DFT results

Q: What does r2SCAN+D3(BJ) give for the neutral Nb vacancy (VNb) (site 1 of 2) in ordered NbW0.5Mo0.5Se4 (space group Pmm2) (calculated in a cell of 24 atoms)?
A: The density of states within about 0.4 eV of the Fermi level is 0.397 states/eV per atom.

Q: What does LDA give for a 2D sheet of Fe2PBr (space group P4mm) (2L) (remark: doubtful)?
A: The work function is 4.2 eV.

Task: estimate the LDA result for vanadium on the Hf site in ordered Hf0.5Zr0.5SSe (space group P-3m1) (1 out of 4) (remark: doubtful: the moment doesn't fit the electron count, so bands are partly filled on this k-mesh).
Answer: net spin moment of the cell 1.273 μB and largest spin moment on one atom 1.215 μB

Experimentally, InSb (F-43m) has an ionisation energy of 4.77 eV.
Task: estimate the PBEsol+D3(BJ) result for wurtzite InSb(10-10) (8.1 Å thick layer).
Answer: ionization potential 4.6 eV

Task: estimate the PBE result for antifluorite Be2B(111) (space group Fm-3m) (15.8 Å thick layer).
Answer: mean distance to the nearest neighbour 1.955 Å, distance between the film's outermost nuclei 13.98 Å and shortest distance between two atoms 1.920 Å

Q: What does optB88-vdW give for Bi substituting for Ta in TaWS4 (space group P-6m2) (1 in 4) (remark: doubtful: it includes the strain energy of another functional's geometry)?
A: The substitution energy is 6.1 eV.

Experimentally, TiO (phase not stated) has a work function of 4.7 eV (photoemission spectroscopy).
Q: What does LDA give for the (10-10) surface of TiO (space group P-62m) (7.3 Å film)?
A: The work function is 3.5 eV.

Q: What does PBEsol give for Br on the Se site (BrSe) in ordered CaSe0.5Te0.5 (space group R3m) (x_Br = 25%)?
A: The computed widest gap near the Fermi level is 2.166 eV and the computed gap between filled and empty levels is 0.000 eV.

Task: estimate the PBE result for CoSbO4 (space group I-4m2) (remark: doubtful).
Answer: formation energy -1.1 eV per atom

Q: What does PET-MAD-S 1.6 (machine-learned potential) give for the neutral C vacancy (VC) in GeSiCSn (space group P63mc) (relative to the pure elements, supercell of 32 atoms)?
A: The formation energy is 0.4 eV.

Q: What does PBEsol give for Co2InSb(100) (space group P21) (9.9 Å thick layer)?
A: The computed band gap is 0.0 eV.

Q: What does r2SCAN give for a 2D sheet of ScAgP2S6 (space group P-31c) (2L)?
A: The mean electron effective mass is 2.91 electron masses.

In the lab, GaN (P63mc) shows an ionisation energy of 7.5 eV (p-type; sum of electron affinity and band gap).
Q: What does r2SCAN give for zinc-blende GaN(110) (8.0 Å thick layer)?
A: The ionization potential is 5.9 eV.

Q: What does PBE give for FeTeS(010) (space group Pmn21) (19.4 Å thick layer) (remark: doubtful)?
A: The surface energy is 1.1 J/m².

Q: What does PBEsol give for PbSnTe2(11-20) (space group R-3m) (6.8 Å thick layer)?
A: The computed band gap is 0.0 eV.

Q: What does PBEsol give for the neutral Cd vacancy (VCd) (next to 2 S and 2 Te) in Cd2Zn4S3Te3 (space group Cm) (relative to the pure elements, supercell of 36 atoms) (remark: doubtful: it includes the strain energy of another functional's geometry)?
A: The formation energy is 2.0 eV.